First-principles data

Calculations on the gas-phase DEA pathway of SnF2(NH2) with SnF2⁻ as the ionic fragment and NH2 as the neutral fragment with r2SCAN-D4//ωB97X-D3(BJ) (remark: not checked against measurements) yield a thermodynamic threshold energy at 0 K of -0.04 eV.

Calculations on the gas-phase dissociative electron attachment e⁻ + BH2(OSiMe3) → BH2 + OSiMe3⁻ with CCSD(T)//ωB97X-D3(BJ) (remark: not checked against measurements) yield a thermodynamic threshold energy at 0 K of 3.54 eV.

With B2GP-PLYP-D3(BJ)//ωB97X-D3(BJ), we obtain for the gas-phase dissociative ionization e⁻ + SiH3(StBu) → SiH2(StBu)⁺ + H + 2 e⁻ (remark: not checked against measurements) a thermodynamic threshold energy at 0 K of 10.29 eV.

With CCSD(T)//ωB97X-D3(BJ), we obtain for the gas-phase ion-pair formation e⁻ + TiHF2 → TiF2⁺ + H⁻ + e⁻ (remark: not checked against measurements) a thermodynamic threshold energy at 0 K of 10.02 eV.